## Ga12Pd6Ca [R-3m]
r2SCAN results
Fermi-level DOS projected onto Ca 3d orbitals (per eV per Ca atom): 0.12
Fermi-level DOS projected onto Pd 4d orbitals (per eV per Pd atom): 0.11
Fermi-level DOS projected onto Ga 4s orbitals (per eV per Ga atom): 0.059
Fermi-level DOS projected onto Ga 4p orbitals (per eV per Ga atom): 0.17

## BiY4S2 [Cmcm]
r²SCAN+rVV10 results
B0: 81 GPa